DFT results

compound, symmetry, system, theory, remark, net spin moment of the cell [μB], largest spin moment on one atom [μB]
Bi2OS2, P4/nmm, "C_S center (4-fold site), doped with 25% carbon", LDA, "doubtful: the moment doesn't fit the electron count, so bands are partly filled on this k-mesh", 1.278, 0.630
YCuSe2, P3m1, "neutral H interstitial, 36-atom cell", TASK, -, 1, 0.248
Ta2S, -, "vanadium-for-Ta substitution (13-fold site) in a sheet, doped with 25% vanadium", r2SCAN+D3(BJ)-ATM, "doubtful: the moment doesn't fit the electron count, so bands are partly filled on this k-mesh", 1.265, 1.260
Cd2Zn4S3Te3, P3m1, "In_Cd center (next to 3 S and 1 Te), substitution level 1/8", r2SCAN, "doubtful: the moment doesn't fit the electron count, so bands are partly filled on this k-mesh", 0.778, 0.142
Sr3NiIrO6, R-3c, "Ir_i^0 center, simulation box of 44 atoms", r2SCAN+rVV10, -, 11, 1.646
KBa4Bi3O, Fmmm, "Eu substituting for Ba, 1 in 16", r2SCAN, -, 7, 6.537
Ga6N5P, R3, "neutral N vacancy (site 3 of 3), 24-atom cell", PBEsol+D3(BJ), "doubtful: the moment doesn't fit the electron count, so bands are partly filled on this k-mesh", 0.879, 0.151
orthorhombic GeS, Pnma, "W substituting for Ge, 1 in 16", optPBE-vdW, "doubtful: the moment doesn't fit the electron count, so bands are partly filled on this k-mesh", 2.667, 1.739
Mg2Zn3S4Se, Cm, "v_Zn^0 center (next to 3 S and 1 Se), simulation box of 30 atoms", WC, "doubtful: the moment doesn't fit the electron count, so bands are partly filled on this k-mesh", 1.483, 0.427
YScN2, P-3m1, "v_Y^0 center (site 1 of 2), simulation box of 48 atoms", LDA, "doubtful: the moment doesn't fit the electron count, so bands are partly filled on this k-mesh", 1.125, 0.160
ZnGeO3 ilmenite, -, "Cu_Zn center, substitution level 1/8", SOGGA, -, 0.998, 0.624
In6P4AsSb, P3m1, "v_In^0 center (site 1 of 6), simulation box of 36 atoms", PBEsol, "doubtful: the moment doesn't fit the electron count, so bands are partly filled on this k-mesh", 1.532, 0.253
YScIn2N4, P2/m, "Pb_Sc center, substitution level 1/4", PBEsol, doubtful, 0.081, 0.014
beta-InSe, -, "Al_Se center, substitution level 1/16", LDA, "doubtful: the moment doesn't fit the electron count, so bands are partly filled on this k-mesh", 0.560, 0.192
cinnabar-phase CdTe, -, "Ni_Cd center, substitution level 1/12", PBEsol, "doubtful: the moment doesn't fit the electron count, so bands are partly filled on this k-mesh", 1.111, 0.658
Y2C3N6, C2/m, "Sm substituting for Y, 1 in 6", PBEsol, -, 5, 5.048
Ruddlesden-Popper Ba2ZrO4, I4/mmm, "Zn_Zr center, substitution level 1/5", r2SCAN, -, 2, 0.409
RbCrSe2, R-3m, "neutral Li interstitial, 28-atom cell", r2SCAN, -, 22, 3.293
TiMnO4, I-4m2, "vanadium-for-Mn substitution, substitution level 1/5", mBEEF, -, 13, 3.007
RbNbAsO5Cl, P4/nmm, "v_Rb^0 center, simulation box of 36 atoms", HLE17, -, 0.996, 0.181
Mo3S4, R-3, "V substituting for Mo, 1 in 12", WC, -, 1.037, 0.629
Mg3Zn5S5Te3, P3m1, "Sb_S center (site 5 of 5), substitution level 1/15", rVV10, "doubtful: the moment doesn't fit the electron count, so bands are partly filled on this k-mesh", 0.688, 0.114
Sr2GeO4, Ama2, "La_Sr center (15-fold site), substitution level 1/8", optB86b-vdW, -, 1, 0.187
In2AsBi, I-42d, "Cd substituting for In, 1 in 16", PBEsol, doubtful, 0.325, 0.028